Computed values

diamond cubic Si [Fd-3m, no. 227], substitutional Mg (MgSi), charge -1, spin 1/2, about C3v symmetry, nucleus: Si with 4 Si at 2.32 to 2.36 Å, 2.32 Å from the atom with the most spin, mean of 3 alike; PBEsol on HSE06 geometries (remark: rough, as it's sensitive to the k-mesh; the isotropic part lacks core polarization); isotropic ²⁹Si hyperfine coupling a 3.29 MHz; axial ²⁹Si hyperfine coupling b (A∥ = a + 2b) -2.38 MHz
3C-SiC [F-43m], interstitial Si, 3C polytype, charge +1, spin 1/2, about Cs symmetry, nucleus: Si with 4 C at 1.80 to 1.93 Å and 1 Si at 2.32 Å, 2.32 Å from the atom with the most spin; HSE06 (remark: this charge is never the stable one; the state is in doubt; the isotropic part lacks core polarization); isotropic ²⁹Si hyperfine coupling a -41.5 MHz; axial ²⁹Si hyperfine coupling b (A∥ = a + 2b) -0.34 MHz